{"compound": "ZnAl32Sn15Te16", "space_group": "P-4", "method": "HSEsol", "formation energy [eV atom⁻¹]": -0.1}
{"compound": "pyrite-type MgSe2", "method": "DFT-r2SCAN", "formation energy [eV atom⁻¹]": -1.0}
{"compound": "Hf", "space_group": "P-62m", "method": "DFT-r2SCAN", "formation energy [eV atom⁻¹]": 0.1}
{"compound": "B2 NiAl", "method": "DFT-r2SCAN", "formation energy [eV atom⁻¹]": -0.7, "experiment": "formation enthalpy = -118.4 kJ/mol, or -0.6136 eV/atom"}